Simulation summary

Cs4RbCl5 (space group I4/mmm) by r2SCAN with spin–orbit coupling -> spin splitting of the valence band 0.00 meV, valence-band spin-splitting strength αv 0.00 eV Å, conduction-electron spin splitting 0.00 meV, spin-splitting parameter α of the conduction band 0.00 eV Å
wulfenite (PbMoO4) (space group I41/a) by r2SCAN with spin–orbit coupling -> spin splitting of the valence band 0.00 meV, valence-band spin-splitting strength αv 0.00 eV Å, conduction-electron spin splitting 0.00 meV, spin-splitting parameter α of the conduction band 0.00 eV Å
Na2TlRhCl6 (space group R3) by r2SCAN with spin–orbit coupling -> spin splitting of the valence band 12 meV, valence-band spin-splitting strength αv 0.13 eV Å, conduction-electron spin splitting 0.00 meV, spin-splitting parameter α of the conduction band 0.09 eV Å
TlAgCa2Br6 (space group R3) by r2SCAN with spin–orbit coupling -> spin splitting of the valence band 60 meV, conduction-electron spin splitting 7 meV, spin-splitting parameter α of the conduction band 0.18 eV Å
ZnSn(BO3)2 (space group R-3) by r2SCAN with spin–orbit coupling -> spin splitting of the valence band 0.00 meV, valence-band spin-splitting strength αv 0.00 eV Å, conduction-electron spin splitting 0.00 meV, spin-splitting parameter α of the conduction band 0.00 eV Å
Cs2K2BeAs2 (space group R-3m) by r2SCAN with spin–orbit coupling -> spin splitting of the valence band 0.00 meV, valence-band spin-splitting strength αv 0.00 eV Å, conduction-electron spin splitting 0.00 meV, spin-splitting parameter α of the conduction band 0.00 eV Å
C8H8O4F2 (space group P-1) by r2SCAN with spin–orbit coupling -> spin splitting of the valence band 0.00 meV, valence-band spin-splitting strength αv 0.00 eV Å, conduction-electron spin splitting 0.00 meV, spin-splitting parameter α of the conduction band 0.00 eV Å
Tl3Bi2ScS6 (space group C2/m) by r2SCAN with spin–orbit coupling -> spin splitting of the valence band 0.00 meV, valence-band spin-splitting strength αv 0.00 eV Å, conduction-electron spin splitting 0.00 meV, spin-splitting parameter α of the conduction band 0.00 eV Å
calcium titanate (space group Cmcm) by r2SCAN with spin–orbit coupling -> spin splitting of the valence band 0.00 meV, valence-band spin-splitting strength αv 0.00 eV Å, conduction-electron spin splitting 0.00 meV, spin-splitting parameter α of the conduction band 0.00 eV Å
Na2TlSb (space group Fm-3m) by r2SCAN with spin–orbit coupling -> spin splitting of the valence band 0.00 meV, valence-band spin-splitting strength αv 0.00 eV Å, conduction-electron spin splitting 0.00 meV, spin-splitting parameter α of the conduction band 0.00 eV Å
LaMg2MnH8 (space group P-3m1) by r2SCAN with spin–orbit coupling -> spin splitting of the valence band 0.00 meV, valence-band spin-splitting strength αv 0.00 eV Å, conduction-electron spin splitting 0.00 meV, spin-splitting parameter α of the conduction band 0.00 eV Å
Fr2LiGa3F12 (space group R-3m) by r2SCAN with spin–orbit coupling -> spin splitting of the valence band 0.00 meV, valence-band spin-splitting strength αv 0.00 eV Å, conduction-electron spin splitting 0.00 meV, spin-splitting parameter α of the conduction band 0.00 eV Å
YAgO3 (space group Pbcm) by r2SCAN with spin–orbit coupling -> spin splitting of the valence band 0.00 meV, valence-band spin-splitting strength αv 0.00 eV Å, conduction-electron spin splitting 0.00 meV, spin-splitting parameter α of the conduction band 0.00 eV Å
Hg3GeS2F6 (space group C2/m) by r2SCAN with spin–orbit coupling -> spin splitting of the valence band 0.00 meV, valence-band spin-splitting strength αv 0.00 eV Å, conduction-electron spin splitting 0.00 meV, spin-splitting parameter α of the conduction band 0.00 eV Å
KH2PO3S (space group Cm) by r2SCAN with spin–orbit coupling -> spin splitting of the valence band 43 meV, conduction-electron spin splitting 0.00 meV
ZrBrCl2 (space group Amm2) by r2SCAN with spin–orbit coupling -> spin splitting of the valence band 1 meV, conduction-electron spin splitting 0.00 meV
Sr2GaGeP (space group P21/m) by r2SCAN with spin–orbit coupling -> spin splitting of the valence band 0.00 meV, valence-band spin-splitting strength αv 0.00 eV Å, conduction-electron spin splitting 0.00 meV, spin-splitting parameter α of the conduction band 0.00 eV Å
BaSnTe2 (space group P21/c) by r2SCAN with spin–orbit coupling -> spin splitting of the valence band 0.00 meV, valence-band spin-splitting strength αv 0.00 eV Å, conduction-electron spin splitting 0.00 meV, spin-splitting parameter α of the conduction band 0.00 eV Å
Bi3TaO7 (space group C2221) by r2SCAN with spin–orbit coupling -> spin splitting of the valence band 0.00 meV, conduction-electron spin splitting 120 meV
La2ZnNiO6 (space group R-3) by r2SCAN with spin–orbit coupling -> spin splitting of the valence band 0.00 meV, valence-band spin-splitting strength αv 0.00 eV Å, conduction-electron spin splitting 0.00 meV, spin-splitting parameter α of the conduction band 0.00 eV Å
Ba8As4OF2 (space group I4/mmm) by r2SCAN with spin–orbit coupling -> spin splitting of the valence band 0.00 meV, valence-band spin-splitting strength αv 0.00 eV Å, conduction-electron spin splitting 0.00 meV, spin-splitting parameter α of the conduction band 0.00 eV Å
FrTl5Br6 (space group C2/m) by r2SCAN with spin–orbit coupling -> spin splitting of the valence band 0.00 meV, valence-band spin-splitting strength αv 0.00 eV Å, conduction-electron spin splitting 0.00 meV, spin-splitting parameter α of the conduction band 0.00 eV Å
Ba(NH3)2(BH4)2 (space group Pnc2) by r2SCAN with spin–orbit coupling -> spin splitting of the valence band 0.00 meV, conduction-electron spin splitting 0.00 meV
Li7N2Br (space group Cmmm) by r2SCAN with spin–orbit coupling -> spin splitting of the valence band 0.00 meV, valence-band spin-splitting strength αv 0.00 eV Å, conduction-electron spin splitting 0.00 meV, spin-splitting parameter α of the conduction band 0.00 eV Å
C3H5NO2SZn (space group P212121) by r2SCAN with spin–orbit coupling -> spin splitting of the valence band 0.00 meV, conduction-electron spin splitting 2 meV
GeOSe (space group I212121) by r2SCAN with spin–orbit coupling -> spin splitting of the valence band 8 meV, valence-band spin-splitting strength αv 0.15 eV Å, conduction-electron spin splitting 0.00 meV, spin-splitting parameter α of the conduction band 0.08 eV Å
Sr3Sb2Te2S4 (space group R-3m) by r2SCAN with spin–orbit coupling -> spin splitting of the valence band 0.00 meV, valence-band spin-splitting strength αv 0.00 eV Å, conduction-electron spin splitting 0.00 meV, spin-splitting parameter α of the conduction band 0.00 eV Å
ZrHTeI (space group R3m) by r2SCAN with spin–orbit coupling -> spin splitting of the valence band 250 meV, conduction-electron spin splitting 32 meV
C6H8AgN3O2 (space group P21) by r2SCAN with spin–orbit coupling -> spin splitting of the valence band 0.00 meV, conduction-electron spin splitting 7 meV
C17H14N2O4 (space group P-1) by r2SCAN with spin–orbit coupling -> spin splitting of the valence band 0.00 meV, valence-band spin-splitting strength αv 0.00 eV Å, conduction-electron spin splitting 0.00 meV, spin-splitting parameter α of the conduction band 0.00 eV Å
yttrium indium oxide (space group P63/mmc) by r2SCAN with spin–orbit coupling -> spin splitting of the valence band 0.00 meV, valence-band spin-splitting strength αv 0.00 eV Å, conduction-electron spin splitting 0.00 meV, spin-splitting parameter α of the conduction band 0.00 eV Å
Na9LuSi4S12 (space group C2) by r2SCAN with spin–orbit coupling -> spin splitting of the valence band 0.00 meV, conduction-electron spin splitting 54 meV